According to LAK on r²SCAN geometries, an In atom (bonded to 3 O and 1 H; to 4 O without the defect; 1.96 Å from the defect) at an O vacancy holding one H (charge -1; as H on metal; the missing O was bonded to 2 In and 1 Ga; nearest metals Ga at 1.9 Å, In at 2.0 Å, In at 3.1 Å, Zn at 3.1 Å and In at 3.8 Å) in low-density a-InGaZnO4 (ρ = 4.75 g/cm³) (remark: such values missed their lab check, which had only other elements; a learned potential made the glass; it may ionize in a larger cell; metals trap two of the electrons, and in HSE06 such forms are almost never as stable as charge +1) has a quadrupole coupling constant C_Q of ¹¹⁵In of 320 MHz.
According to DD-r²SCAN, Mg incorporated on the Hf sublattice in HfZrO4 (Pc) (M_tot = 1 μ_B at q = +1, M_tot = 0 μ_B at q = 0, metastable state at q = 0) (remark: the same atoms are lower as another defect; such values missed their lab check) has a vertical emission energy for radiative capture of an electron by the defect in charge state +1 of 3.54 eV.
At the r2SCAN level, P incorporated on the O sublattice in m-HfO2 (O site with Hf coordination number 3 and average bond distance 2.08 Å, supercell moment 0 μB for charge +5, 1 μB for charge +4, metastable atomic arrangement for charge +4) (remark: it has rearranged away from the named sites; one charge is never the lowest (negative U); such energies were too low in their lab check) shows a vertical emission energy for radiative capture of an electron by the defect in charge state +5 of 1.11 eV.
According to B2GP-PLYP-D3(BJ)//ωB97X-D3(BJ), CoF3 → CoF2 + F (gas phase) (remark: not checked against measurements) has a bond dissociation energy at 0 K of 2.77 eV.
According to PBEsol, the 180° domain wall on (21-30) in wurtzite AlN (an IDB* with a kink every 2½ cells, whose step moves those kinks, at -2% biaxial strain across the polar axis) (remark: not checked against measurements) has an EDW of 318.4 mJ/m², an energy barrier for domain-wall motion by one step, per unit area of 228.1 mJ/m² and a polarization change across the domain wall of 287.4 μC/cm².
According to a mean-field microkinetic model on r²SCAN+rVV10//rev-vdW-DF2 (worse than guessing on published processes), thermal ALD of Ru on Ru(0001) from Ru(C2H5)Cp(CO)2, then O2 (doses: 10 Pa for 2 s then 100 Pa for 10 s, with 5 s purges) (remark: this model missed its lab check; the model has no sink for the precursor's carbon, so any that stays limits growth; self-limited growth) has a net number of Ru atoms deposited per unit area per cycle at 300 °C of 2.7 atoms/nm² and a net number of Ru atoms deposited per unit area per cycle at 400 °C of 2.9 atoms/nm².
At the transition-state theory on rev-vdW-DF2//r²SCAN+rVV10 level, the reaction O-H* + SiMe2(nOct)(NMe2) → O-SiMe2(nOct)* + HNMe2 (SiMe2(nOct)(NMe2) = (dimethylamino)dimethyl(octyl)silane) on methyl-terminated amorphous SiO2 with residual OH (2.8 Si-CH3 and 1.4 OH per nm²), a model of SiOCH (at a gas pressure of 10 Pa, in a 2.90 nm² simulation cell) (remark: this method missed its lab check on sticking probabilities; one patch of a glass that a learned potential made; the slab may have a lower form) shows a kB T² d ln k/dT for the reaction from the adsorbed state at 250 °C of 0.69 eV, a log10 of the rate constant from the adsorbed state in s⁻¹ at 250 °C of 5.1, a lg(k_rev/s⁻¹), T = 250 °C of -0.6 and a log10 of the reaction probability per impingement at T = 250 °C of -7.1.
At the r²SCAN+rVV10//rev-vdW-DF2 level, the surface reaction Al(CH3)_ad → Al_ad + CH3_ad on Ni(111) (remark: the same calculation in rev-vdW-DF2 missed its lab check) shows a transition-state energy relative to the adsorbed reactant of 1.34 eV.
According to r²SCAN+rVV10, the reaction MoCl5 → MoCl4* + Cl* at a full inhibitor layer of butylphosphonic acid (bound by BuPO3H2 + OH* → PC4H10O3* + H2O; 3.4 per nm²), less one molecule per cell, on amorphous TiO2 with 4.1 OH per nm² (1.46 nm² cell) (remark: not checked against measurements; from a constrained structure, not a true saddle; one patch of a glass that a learned potential made; the reference layer relaxed to a lower form) has an energy of the transition state with respect to the separated reactants of -0.01 eV, a barrier height measured from the adsorbed state of 1.21 eV and a transition-state energy difference between the inhibited and uninhibited surfaces (inhibited − uninhibited, each at its best site) of 1.39 eV.
According to RPBE on rescaled r²SCAN geometries, a freestanding 1.86-nm-thick (111)-oriented thin film of Cu (Fm-3m) (9 atomic layers thick, top surface covered by an ordered fluorine overlayer at 9 atoms nm⁻², T = 300 K, current ∥ [10-1]) (remark: not checked against measurements) has a ballistic conductance normalised to width of 20.7 G₀/nm, a specific ballistic conductance Gb/A of 0.840 ×10¹⁵ S/m², a ballistic conductance per unit area normalised by its bulk value of 0.751, a fraction of bulk conductivity at the same constant scattering time of 0.590 and a ballistic conductance normalised by that of the bare film for the same transport direction of 0.744.
According to ωB97M-V/SMD//B3LYP-D4, the aqueous cleavage of the Si-N bond of Si(NH2)2F-NHSiH3 (a cluster model of silicon nitride) by HF2⁻ (2 further explicit waters, etchant at 1 mol/L, associative path) (remark: this method missed its lab check; the change with temperature is unreliable; probably overstates the barrier, as another protonated group would leave first; ωB97M-V's Si-N barriers are far below those from measured etch rates) has a Gibbs free energy of activation ΔG‡ at 80 °C for the greatest climb from the reactants or any previously reached minimum of 57.7 kJ mol⁻¹ and a log10 of the per-bond transition state theory rate in s⁻¹ at 80 °C in 1 M etchant of 4.3.
At the ωB97M-V//ωB97X-D3(BJ) level, gaseous CH2=C=CH2 (name: allene) shows an E(cation//cation) − E(cation//neutral) of -0.57 eV.